Computed values

- praseodymium ruthenium germanide (PrRu2Ge2) (I4/mmm, No. 139): DFT (r2SCAN) plasma frequency 4.45 eV, rms Fermi velocity 5.90 ×10⁵ m/s, resistivity times mean free path 15.4 ×10⁻¹⁶ Ω m², lowest plasma frequency 3.63 eV, highest plasma frequency 5.74 eV, resistivity times mean free path along best axis 10.0 ×10⁻¹⁶ Ω m²
- monoclinic Ru$_{2}$YCaSi$_{4}$ (Pm): DFT (r2SCAN) plasma frequency 3.34 eV, rms Fermi velocity 4.72 ×10⁵ m/s, resistivity times mean free path 24.0 ×10⁻¹⁶ Ω m², lowest plasma frequency 1.99 eV, highest plasma frequency 4.04 eV, resistivity times mean free path along best axis 16.0 ×10⁻¹⁶ Ω m²